Computed values

We ran LC-ωPBE-D3(BJ)/SMD//B3LYP-D4 on the aqueous Si(GeH₃)(OH)₂-GeH₃ + HF₂⁻ reaction (Si–Ge cleavage, SiGe cluster model) (no further explicit waters, etchant at 1 mol/L, associative path) (remark: this method missed its lab check; the change with temperature is unreliable; with so few waters the separated reactants lie too high, so the etchant seems too reactive; ωB97M-V's barriers for Ge and SiGe are far above those from measured etch rates) and found that its decadic logarithm of the Eyring–Polanyi rate per bond in s⁻¹ at 80 °C with etchant at 1 mol dm⁻³ is 5.3.
We ran r2SCAN-D4/SMD//B3LYP-D4 on the aqueous Ge(SiH₃)(OH)₂-SiH₃ + HF₂⁻ reaction (Ge–Si cleavage, SiGe cluster model) (4 further explicit waters, etchant at 1 mol/L, direct path with no adduct) (remark: this method missed its lab check; the change with temperature is unreliable; ωB97M-V's barriers for Ge and SiGe are far above those from measured etch rates) and found that its decadic logarithm of the Eyring–Polanyi rate per bond in s⁻¹ at 80 °C with etchant at 1 mol dm⁻³ is -7.3.
When the oxidation of the Si–Si bond in the silicon cluster model Si(OH)₃-SiH₃ by HO₂⁻ in aqueous solution (1 further explicit water, etchant at 1 mol/L, multistep oxidation) is calculated with LC-ωPBE-D3(BJ)/SMD//B3LYP-D4 (remark: this method missed its lab check; the change with temperature is unreliable; with so few waters the separated reactants lie too high, so the etchant seems too reactive), the decadic logarithm of the Eyring–Polanyi rate per bond in s⁻¹ at 80 °C with etchant at 1 mol dm⁻³ is 5.2.
When the reaction of OH⁻ with Ge(OSiH₃)(SiH₃)₂-SiH₃ in water, breaking the Ge–Si bond (cluster model of native-oxide-covered SiGe) (3 further explicit waters, etchant at 1 mol/L, associative path) is calculated with LC-ωPBE-D3(BJ)/SMD//B3LYP-D4 (remark: this method missed its lab check; the change with temperature is unreliable; rough, as its top isn't a saddle; ωB97M-V's barriers for Ge and SiGe are far above those from measured etch rates), the decadic logarithm of the Eyring–Polanyi rate per bond in s⁻¹ at 80 °C with etchant at 1 mol dm⁻³ is -5.5.
We ran r2SCAN-D4/SMD//B3LYP-D4 on the aqueous SiF₃-GeH₃ + HF₂⁻ reaction (Si–Ge cleavage, SiGe cluster model) (3 further explicit waters, etchant at 1 mol/L, associative path) (remark: this method missed its lab check; the change with temperature is unreliable; ωB97M-V's barriers for Ge and SiGe are far above those from measured etch rates) and found that its decadic logarithm of the Eyring–Polanyi rate per bond in s⁻¹ at 80 °C with etchant at 1 mol dm⁻³ is 7.5.
When the aqueous oxidation of the Si-H bond of Si(OSiH3)3-H (a cluster model of silicon's native oxide) by HO2⁻ (3 further explicit waters, etchant at 1 mol/L, multistep oxidation) is calculated with LC-ωPBE-D3(BJ)/SMD//B3LYP-D4 (remark: this method missed its lab check; the change with temperature is unreliable), the decadic logarithm of the Eyring–Polanyi rate per bond in s⁻¹ at 80 °C with etchant at 1 mol dm⁻³ is -1.8.
When the silicon nitride wet-etch step in which aqueous H₃O⁺ breaks the Si-N bond of the model cluster Si(NH₂)(OH)₂-NH₂ by acid hydrolysis (3 further explicit waters, etchant at 1 mol/L, associative path) is calculated with LC-ωPBE-D3(BJ)/SMD//B3LYP-D4 (remark: this method missed its lab check; the change with temperature is unreliable; ωB97M-V's Si-N barriers are far below those from measured etch rates), the decadic logarithm of the Eyring–Polanyi rate per bond in s⁻¹ at 80 °C with etchant at 1 mol dm⁻³ is 7.7 and the decadic logarithm of the Eyring–Polanyi rate per bond in s⁻¹ at 160 °C with etchant at 1 mol dm⁻³ is 8.8.
When SiH₂(SiH₃)-Cl + H2O (aqueous Si-Cl cleavage assisted by HF, cluster model of halogen-etched Si) (3 further explicit waters, etchant at 1 mol/L, associative path) is calculated with LC-ωPBE-D3(BJ)/SMD//B3LYP-D4 (remark: this method missed its lab check; the change with temperature is unreliable; rough, as its top isn't a saddle), the decadic logarithm of the Eyring–Polanyi rate per bond in s⁻¹ at 80 °C with etchant at 1 mol dm⁻³ is 6.4.